Simulation summary

## Y4Al4O11 (P1)
r2SCAN results
enthalpy of formation: -3.46 eV per atom

## CuMgVO4 (Cmcm), substitutional F on the O site (F_O), Wyckoff site 8g, x = 0.25, y = 0.02, z = 0.25
HSE06 results
remark: further charges may be stable
trap level Et − Ev (+1/0): 0.88 eV
trap depth Ec − Et (+1/0): 1.76 eV

## Ba2GeSb4S10 (P4_2/mbc), antisite Ge on the Sb sublattice (Ge_Sb), lattice site 8h, frac. coords 0.13 0.41 0, in the growth limit where the defect forms most readily
r²SCAN+rVV10 with HSE06 band edges results
charge-state +1 formation energy (EF at the VB maximum): 0.23 eV
charge-state 0 formation energy (EF at the VB maximum): 0.77 eV
charge-state -1 formation energy (EF at the VB maximum): 1.33 eV

## ordered Mg0.5Cd0.5Se (R3m), antisite Cd on the Se sublattice (Cd_Se), Wyckoff 3a (0, 0, 0.88), at the chemical potential limit that most favors the defect
r²SCAN+rVV10 with HSE06 band edges results
charge-state +4 formation energy (EF at the VB maximum): 0.01 eV
charge-state +3 formation energy (EF at the VB maximum): -0.17 eV
charge-state +2 formation energy (EF at the VB maximum): -0.25 eV
charge-state +1 formation energy (EF at the VB maximum): 1.17 eV
charge-state 0 formation energy (EF at the VB maximum): 2.66 eV
charge-state -1 formation energy (EF at the VB maximum): 5.15 eV

## SrSn3 (R-3m), (0001) surface, ending in Sr over 3 Sn
r2SCAN results
displacement of surface strontium atoms away from the middle of the slab: -0.53 angstrom

## CaB2O(OH)6·2H2O (P-1), (0 1 1) face, top layer H, then H, from the bulk band edges
r²SCAN+rVV10 results
conduction band minimum below the vacuum level: 0.60 eV

## La3RhO6 (R-3), (14-50) face, top layer LaO2, then LaRhO2
r2SCAN results
displacement of surface lanthanum atoms away from the middle of the slab: -0.13 angstrom
displacement of surface oxygen atoms away from the middle of the slab: -0.26 angstrom

## Li2Pd (P6/mmm), (10-11) face, top layer Li, then Pd
r2SCAN results
surface energy γ: 0.91 J/m^2

## orthorhombic BaF2 (Pnma), Na on Ba's site
DD-RSH-CAM results
remark: further charges may be stable
trap level Et − Ev (+1/0): 1.92 eV
trap depth Ec − Et (+1/0): 10.62 eV
trap level Et − Ev (0/-1): 3.49 eV
trap depth Ec − Et (0/-1): 9.05 eV

## CuMg5O6 (C2/m)
r2SCAN results
shortest Mg–O distance: 2.04 angstrom
shortest Cu–O distance: 2.05 angstrom

## SrMg2Bi2 (P-3m1), antisite Mg on the Sr sublattice (Mg_Sr), under the most favorable growth conditions for the defect
r²SCAN+rVV10 with HSE06 band edges results
formation energy for EF in the middle of the band gap: 0.30 eV

## Sr2RhO4 (I4/mmm), dilute In solute
r2SCAN results
remark: it replaces Rh; with a chemical potential of -1.28 eV for the replaced atom
enthalpy of solution from the pure element: -2.92 eV

## Cu2MgSiSeS3 (Cm), Cu vacancy defect (Vac_Cu), under the most favorable growth conditions for the defect
r²SCAN with HSE06 band edges results
formation energy for EF in the middle of the band gap: 0.10 eV

## Mo2O4(P2O7) (Pnma), substitutional Sb on the Mo site (Sb_Mo), 4c position, (x, y, z) = (-0.0, 0.25, 0.22), growth chemical potentials minimizing the defect's E_form
r²SCAN with HSE06 band edges results
charge-state +2 formation energy (EF at the VB maximum): 0.38 eV
charge-state +1 formation energy (EF at the VB maximum): 1.41 eV
charge-state 0 formation energy (EF at the VB maximum): 3.17 eV
charge-state -1 formation energy (EF at the VB maximum): 5.94 eV

## Ba3Ti2O7 (Fmm2), Ti vacancy, in the growth that favours it most
r²SCAN with HSE06 band edges results
remark: further charges may be stable
charge-state +2 formation energy (EF at the VB maximum): 2.55 eV
charge-state +1 formation energy (EF at the VB maximum): 3.61 eV
charge-state 0 formation energy (EF at the VB maximum): 4.53 eV
charge-state -1 formation energy (EF at the VB maximum): 6.04 eV
charge-state -2 formation energy (EF at the VB maximum): 7.44 eV
charge-state -3 formation energy (EF at the VB maximum): 8.38 eV

## RhSn (P213)
r2SCAN results
shortest Rh–Sn distance: 2.69 angstrom